DFT results

formula	symmetry	method	remark	result
Ce2 Cl6 Cs1	P-31m	r²SCAN+U	-	K/G 2.68; longitudinal wave speed cL 2.30 km s⁻¹; transverse acoustic velocity 1.15 km s⁻¹; average speed of sound 1.29 km s⁻¹; θ_Debye 112 K; lower limit of lattice thermal conductivity 0.22 W/(m K)
Bi1 Cu2 S3	Fdd2	DFT (r2SCAN)	-	Bi 6s partial density of states at the Fermi level per eV per Bi atom 0.079; Bi 6p partial density of states at the Fermi level per eV per Bi atom 0.090; Cu 3d partial density of states at the Fermi level per eV per Cu atom 0.71; S 3p partial density of states at the Fermi level per eV per S atom 0.74
Fe1 Ru2 Si1	Fm-3m	DFT (r2SCAN)	-	bare Drude plasma energy 4.64 eV; first (lowest) plasmon energy 20.49 eV; solar energy absorption of an opaque layer 46 %; light transmittance τv of a 10 nm layer 16 %; mean imaginary part of the interband dielectric function from 800 to 2500 nm 16
N1 Ti4 Zr1	C2/c	DFT (r2SCAN)	metallic, and in good metals electrons carry most of the heat	K/G 2.01; longitudinal wave speed cL 6.61 km s⁻¹; transverse acoustic velocity 3.61 km s⁻¹; average speed of sound 4.03 km s⁻¹; θ_Debye 476 K; lower limit of lattice thermal conductivity 1.2 W/(m K)
Ag4 Cu1 Mg5	P4/mmm	DFT (r2SCAN)	-	Cu 3d partial density of states at the Fermi level per eV per Cu atom 0.055; Ag 4d partial density of states at the Fermi level per eV per Ag atom 0.025
Au1 Cu1 Sb1	P4/nmm	DFT (r2SCAN)	-	σ_abs/V for a small spherical nanoparticle in water at λ = 400–700 nm 13 μm²/μm³; σ_abs/V for a small spherical nanoparticle in water at λ = 700–1350 nm 4.3 μm²/μm³
Al6 Fe1 Rh5	Immm	DFT (r2SCAN)	-	Fe 3d partial density of states at the Fermi level per eV per Fe atom 0.45; Rh 4d partial density of states at the Fermi level per eV per Rh atom 0.20; Al 3p partial density of states at the Fermi level per eV per Al atom 0.077
Br3 Cs1 Ga1	P2_1/c	r²SCAN+rVV10	-	NN Ga–Ga separation 2.37 Å; nearest-neighbour bond length d(Ga–Br) 2.38 Å; nearest-neighbour bond length d(Cs–Br) 3.61 Å
Rb4RuH6	R-3c	DFT (r2SCAN)	-	electric field gradient Vzz at Ru -0.26 ×10²¹ V/m²; EFG asymmetry (Ru) 0.00; size of the Ru NMR quadrupolar coupling CQ 2.92 MHz; highest Ru NQR frequency 0.876 MHz; electric field gradient Vzz at H 0.77 ×10²¹ V/m²; EFG asymmetry (H) 0.06
Mg2 Pd3 Zn6	P-1	DFT (r2SCAN)	-	CIELAB lightness 83; color coordinate a* 3; b* value 5; C* (CIELAB color) 6
Al8 Rh2 Ti1	Immm	DFT (r2SCAN)	-	ρλ product along the least favorable axis 45.0 ×10⁻¹⁶ Ω m²
Ca1 Ge2 Ni1 O6	C2/c	r²SCAN+U	-	electric field gradient Vzz at Ca 3.02 ×10²¹ V/m²; EFG asymmetry (Ca) 0.66; size of the Ca NMR quadrupolar coupling CQ 2.98 MHz; highest Ca NQR frequency 0.608 MHz; electric field gradient Vzz at Ni -0.71 ×10²¹ V/m²; EFG asymmetry (Ni) 0.29